Simulation summary

SevenNet-0 (machine-learned potential) predicts that Ca2AgCuAs2 (#187) (fixed Sr2AgCuAs2 cell) has a lowest optical phonon frequency at Γ (imaginary shown as negative) of 28.49 1/cm.